First-principles data

With LDA, we obtain for monoclinic Lu1 O7 Sc1 Si2 in #5 a me* of 1.96 m_e. Calculations on rhombohedral Pb3 S3 Se1 Sn1 in #160 with HLE17 (remark: doubtful) yield a me* of 0.21 m_e.